Compound & Case & Method & Remark & Result \\
\hline
H interstitial near the amorphous La$_{2}$O$_{3}$/amorphous SiO$_{2}$ interface & 5.5 Å inside amorphous La$_{2}$O$_{3}$ from interface 1, 1×La + 1×O bonding in charge state +2, 4×La in charge state -1, Fermi level at VBM(a-La$_{2}$O$_{3}$), μ referenced to gas-phase H$_{2}$ & HSE06 hybrid DFT & one site in one model; not checked against measurements & defect formation energy E$_{f}$ for q = +2 -3.61 eV \\
SiH$_{2}$I adsorbed on the silicon-terminated (112) face of tetragonal WSi$_{2}$ already covered with 12.9 oxygen atoms per square nanometer & 1.24 nm² of surface per periodic cell & optB88-vdW//rev-vdW-DF2 & the same calculation in rev-vdW-DF2 missed its lab check on clean surfaces; the surface itself rearranges; may include a further rebuilding of the surface & formation energy referenced to gas-phase SiH$_{4}$, HI and H$_{2}$ -1.36 eV \\
atomic Ta adsorbed on Al-terminated Al3Ta(110) precovered with 17.9 Ta per nm² & 1.4 nm² cell & rev-vdW-DF2 & this method missed its lab check on clean surfaces & ΔE$_{form}$ vs. Ta(s) 0.22 eV; ΔE$_{ads}$ relative to the clean surface (positive = weaker adsorption) -1.98 eV \\
RuCl(CO)$_{2}$ on Al/Ru-terminated RuAl(110) & - & rev-vdW-DF2 & this method missed its lab check & ΔE$_{f}$ (vs. Ru(s), CH$_{4}$(g), H$_{2}$O(g), HCl(g), H$_{2}$(g)) 1.23 eV \\
CHOH/Rh(100) & - & optB88-vdW//rev-vdW-DF2 & the same calculation in rev-vdW-DF2 missed its lab check & formation energy referenced to gas-phase CH$_{4}$, H$_{2}$O and H$_{2}$ 0.93 eV \\
Ir(111) with adsorbed cyclo-C(CF$_{3}$)CHC(CF$_{3}$)OSiO & - & rev-vdW-DF2 & this method missed its lab check & ΔE$_{f}$ (references: HF(g), CH$_{4}$(g), H$_{2}$O(g), SiH$_{4}$(g), H$_{2}$(g)) 6.37 eV \\
SiH$_{3}$SiHSiH$_{3}$ adsorption on CoSi(100) terminated by both Co and Si, bearing 1.9 preadsorbed ethylcyclopentadienyl ligands per nm² & 1.56 nm² of surface per periodic cell & RPBE//rev-vdW-DF2 & the same calculation in rev-vdW-DF2 missed its lab check on clean surfaces & reaction energy of formation from gaseous SiH$_{4}$ and gaseous H$_{2}$ -1.25 eV \\
V_Ga near the interface of Al$_{2}$O$_{3}$ with the As-terminated (001) face of In$_{0.5}$Ga$_{0.5}$As & 8.3 Å into the In0.5Ga0.5As from interface 1, the upper As-terminated (001) face of In0.5Ga0.5As against Al2O3, at a site bonded to 4 As, Fermi level at the VBM of In0.5Ga0.5As, against α-Ga & HISS & one site in one model; not converged with the cell's size; a broken-symmetry spin state; a hybrid's energy for a metal is a doubtful reference; not checked against measurements & defect formation energy E$_{f}$ for q = -1 4.73 eV \\
CH$_{2}$CH$_{2}$I on Ru(0001) in the presence of preadsorbed acac (2.5 ligands/nm²) & 1.59 nm² cell, acac: acetylacetonate & optB88-vdW//rev-vdW-DF2 & the same calculation in rev-vdW-DF2 missed its lab check on clean surfaces; an adsorbed state may be short-lived & formation energy referenced to gas-phase CH$_{4}$, HI and H$_{2}$ 1.17 eV \\
CH$_{3}$C(O)CHCHCHCH/Pt(111) & - & r2SCAN+rVV10//rev-vdW-DF2 & the same calculation in rev-vdW-DF2 missed its lab check & formation energy referenced to gas-phase CH$_{4}$, H$_{2}$O and H$_{2}$ 5.70 eV \\
Ni(CH2CHCH)Cp adsorbed on Ni/Si-terminated NiSi(010) (axes b < a < c) & - & r2SCAN+rVV10//rev-vdW-DF2 & the same calculation in rev-vdW-DF2 missed its lab check; an adsorbate's ring lies on the surface, and has nearly left its metal & energy of formation from Ni(s), CH$_{4}$(g) and H$_{2}$(g) 7.61 eV \\
CH$_{3}$CH$_{2}$O on Cl-precovered Mo(110) (8.9 Cl/nm²) & 1.12 nm² of surface per periodic cell & optB88-vdW//rev-vdW-DF2 & the same calculation in rev-vdW-DF2 missed its lab check on clean surfaces; the layer rearranges into a higher form than its reference, and a lower one may exist & formation energy referenced to gas-phase CH$_{4}$, H$_{2}$O and H$_{2}$ 0.93 eV; ΔE$_{ads}$ relative to the clean surface (positive = weaker adsorption) 1.20 eV \\
Ga_Si defect near the interface of SiO$_{2}$ with the polar faces of GaN & 1.3 Å into the amorphous SiO2 from interface 2, the N face, (000-1), of GaN against SiO2, at a site bonded to 1 N + 3 O, Fermi level at the VBM of GaN, against α-Ga and Si & r2SCAN meta-GGA & one site in one model; not checked against measurements & defect formation energy E$_{f}$ for q = +1 3.33 eV; defect formation energy E$_{f}$ for q = 0 4.12 eV; defect formation energy E$_{f}$ for q = -1 4.37 eV \\
near-interface N_Si in SiO$_{2}$/4H-SiC (polar faces) & 0.6 Å into the 4H-SiC from interface 2, the C face, (000-1), of 4H-SiC against SiO2, at a site bonded to 4 C, Fermi level at the VBM of 4H-SiC, against N2 molecules and Si & HSE06 hybrid DFT & one site in one model; includes a wider rearrangement of the stack; not checked against measurements & defect formation energy E$_{f}$ for q = +3 2.86 eV; defect formation energy E$_{f}$ for q = +1 0.73 eV; defect formation energy E$_{f}$ for q = 0 2.59 eV; defect formation energy E$_{f}$ for q = -1 5.14 eV; defect formation energy E$_{f}$ for q = -2 9.49 eV; defect formation energy E$_{f}$ for q = -3 13.53 eV \\
SiF2I adsorbed on Mo/Si-terminated tetragonal MoSi2(110) & - & RPBE//rev-vdW-DF2 & the same calculation in rev-vdW-DF2 missed its lab check & formation energy w.r.t. HF(g) + SiH$_{4}$(g) + HI(g) + H$_{2}$(g) -3.97 eV \\
Al(hfac)Cl adsorbed on Al/Cu-terminated θ-CuAl2(101) & hfac: hexafluoroacetylacetonate & r2SCAN+rVV10//rev-vdW-DF2 & the same calculation in rev-vdW-DF2 missed its lab check & energy of formation with respect to Al(s), HCl(g), H$_{2}$O(g), CH$_{4}$(g), HF(g) and H$_{2}$(g) 5.62 eV \\